First-principles data

CsRb2InBrCl3 (space group Pm) | r2SCAN meta-GGA (remark: doubtful: the cell and its end members may not have kept one structure) | enthalpy of mixing ΔH_mix from the P2/m end members CsRb2InBr4 and CsRb2InCl4: 4.813 meV atom⁻¹